Task: estimate the r2SCAN+U result for layered LiVO2 (space group R-3m).
Answer: E$_{form}$ -2.48 eV atom⁻¹

Task: estimate the DFT-r2SCAN result for the (001) surface of KIr2Ge2 (space group I4/mmm) (another cut).
Answer: surface energy σ 0.54 J/m²

Task: estimate the r2SCAN+rVV10 result for La$_4$InTe$_3$ (space group Pm$\bar{3}$m, No. 221).
Answer: total magnetic moment per atom 0.00 Bohr magnetons per atom

Q: What does r2SCAN+D4 give for Mo$_2$O$_5$Cl$_2$ (space group C2, No. 5)?
A: The total magnetic moment per atom is 0.00 Bohr magnetons per atom.